[ZrF(H2O)7]³⁺(aq), eight-coordinate dodecahedral, singlet spin state / ωB97M-V/SMD//B3LYP-D4 with no outer waters / WBI of the Zr-F bond: 0.77 / lowest Zr–O(H2O) WBI: 0.33 / max. WBI(Zr–OH2): 0.42